r2SCAN meta-GGA gives orthorhombic LaWMoSi2C (Pmmm) an unscreened Drude plasma energy of 3.91 eV, a lowest unscreened intraband plasma energy over electric-field directions of 3.47 eV, a lowest bulk plasmon energy of 16.53 eV, a solar-weighted absorptance of an optically thick sample of 47 %, a visible light transmittance of a 10 nm film of 23 % and a hyperbolic bandwidth of 0.00 eV.

r2SCAN meta-GGA predicts that cubic Ni2InO4 (Fd-3m) has an average spin moment per Ni atom including induced moments of 1.49 μ_B.